The initial uptake of tricarbonyl(trimethylenemethane)ruthenium after the inhibitor trimethoxy(propyl)silane (100 Pa; a full layer wherever it stays) on bare Ru(0001) versus methylated amorphous SiO2 (a model of SiOCH), with 2.8 Si-CH3 and 1.4 OH per nm² (precursor at 10 Pa) was studied in transition-state theory on r2SCAN+rVV10 (no better than guessing on published processes) (remark: this method missed its lab check on sticking probabilities; first steps on ideal surfaces, not a film's selectivity; one patch of a glass that a learned potential made; the limits are for a further step that takes 1 s or no time; the slab may have a lower form; this approach missed its lab check on selectivity; uptake on Ru(0001) may be too high; uptake on SiOCH may be too low), where its lower limit of log10 of the uptake-rate ratio Ru(0001)/SiOCH at 250 °C equals 3.6, its lower limit of log10 of the uptake-rate ratio Ru(0001)/SiOCH at 350 °C equals 2.9, its upper limit of log10(R_Ru(0001)/R_SiOCH) for uptake at 250 °C equals 4.9 and its upper limit of log10(R_Ru(0001)/R_SiOCH) for uptake at 350 °C equals 6.2.